First-principles data

Task: estimate the TM result for a neutral Pb interstitial in Pb4S2SeTe (space group C2) (32-atom cell, from the pure elements) (remark: doubtful: it includes the strain energy of another functional's geometry).
Answer: formation energy 1.64 eV